DFT results

| Crystal | System | Method | Remark | Binding energy (positive if bound) relative to 2 free Cl atoms (charge 0 before and after) [eV] |
|---|---|---|---|---|
| oxygen vacancy with 2 incorporated chlorine atoms near the interface of amorphous Al₂O₃ on amorphous InGaZnO₄ | a-Al₂O₃ side of interface 1, d = 0.6 Å | HSE06 | one site in one model; not checked against measurements | 7.25 |